Calculations on tetragonal Ga₂PoSe₂ (space group I4₁md, no. 109) with r2SCAN+rVV10 yield an electric field gradient Vzz at Se of -9.43 ×10²¹ V/m² and a η of the EFG at Se of 0.05. With r2SCAN+U+rVV10, we obtain for trigonal rubidium sodium manganese bromide (Rb₃NaMn₂Br₉) (space group P3̄m1, no. 164) a μ_Mn of 4.30 Bohr magnetons. With DFT-r2SCAN, we obtain for CaEu2ReO6 (space group P21/c) a μ_Eu of 6.43 Bohr magnetons and a μ_Re of 0.84 Bohr magnetons. With r2SCAN shifted to the HSE06 gap + SOC, we obtain for monoclinic thallium lead telluride (Tl₂Pb₂Te₃) (space group C2/m, no. 12) a calculated absorption onset relative to the band gap of 0.39 eV, a direct absorption edge (α = 10 μm⁻¹) of 1.21 eV, a direct absorption coefficient at 589 nm of 62 per μm and a photovoltaic efficiency limit of a 0.5 μm film from direct optical transitions of 9.4 %.